hybrid DFT (HSE06) run on PbGeO4 (Pbcn) finished: calculated lowest direct bandgap = 1.35 eV, calculated energy gap including spin-orbit interaction = 1.27 eV